Computed values

MACE-MPA-0 (machine-learned potential) predicts that ZnSc2SnN4 (I-4, tetragonal) (remark: without LO-TO splitting) has a highest zone-center phonon frequency of 567 cm-1.
DFT (r2SCAN) gives Rb2HfCl2I4 (C2/m, monoclinic) (-0.5% [100] uniaxial strain) a lowest optical phonon at the zone centre (negative if imaginary) of 11.73 cm⁻¹.
WC predicts that Zr3FeRh2 (P4/mmm, tetragonal) has a density of states within about 0.2 eV of the Fermi level of 0.882 states/eV per atom, a spin polarisation near the Fermi level of 10.55 % and a largest spin moment on one atom of 1.029 μB.
DFT (PBEsol) gives BaAgO2 (P4/mmm) a resistivity times mean free path, ρλ (in the basal plane) of 15.71 10⁻¹⁶ Ω m² and a resistivity times mean free path, ρλ (along c) of 2047 10⁻¹⁶ Ω m².
r2SCAN+SOC predicts that Hf3C (Immm) has a volume of 18.2 Å³/atom.
MACE-MPA-0 (machine-learned potential) gives ordered Ba0.25Ca0.75Te (Pm-3m, cubic) a shear modulus (Hill average) of 22.19 GPa, a Young's modulus (Hill average) of 54.97 GPa, an elastic constant C11 of 77.09 GPa, an elastic constant C12 of 14.01 GPa, an elastic constant C44 of 17.49 GPa and a Poisson's ratio (Hill average) of 0.238.
DFT (r2SCAN) predicts that Ba2YS3 (P-3m1, trigonal) has a resistivity from phonons at 300 K (in the basal plane) of 26.92 μΩ cm, a resistivity from phonons at 300 K (along c) of 92.91 μΩ cm, an electron-phonon coupling constant λ of 0.238 and an electrons' mean free path at 300 K of 9.355 nm.
DFT (PBEsol) predicts that ruthenium aluminide (I4_1/amd, tetragonal) has a density of states within about 0.2 eV of the Fermi level of 0.912 states/eV per atom, a mean Fermi velocity of 3.342 10⁵ m/s, a Drude plasma energy (mean over directions) of 4.987 eV, a Drude plasma energy (in the basal plane) of 5.427 eV, a Drude plasma energy (along c) of 3.963 eV and a resistivity times mean free path, ρλ (mean over directions) of 8.438 10⁻¹⁶ Ω m².
DFT (r2SCAN) predicts that RbIrSe2 (R3m, rhombohedral) has a hole mass (harmonic mean over directions) of 0.919 m_e.
DFT (PBEsol) predicts that cristobalite-type PNO (I2_12_12_1, orthorhombic) (remark: doubtful: two programs disagree under PBEsol) has a mean lattice thermal conductivity at 300 K of 48.77 W/(m K) and a mean lattice thermal conductivity at 300 K with a single isotope of each element of 48.83 W/(m K).
GW (G₀W₀@r2SCAN) predicts that GaAl2P2As (Imm2, orthorhombic) has a theoretical smallest direct gap of 2.541 eV.
hybrid DFT (HSE06) predicts that beta-ZrSi (Cmcm) (+1.2% uniaxial strain along [010]) has a density of states within about 0.2 eV of the Fermi level of 0.215 states/eV per atom, a mean Fermi velocity of 5.970 10⁵ m/s, an energy relative to the unstrained cell of 2.541 meV/atom and a uniaxial stress, positive in tension of 3.831 GPa.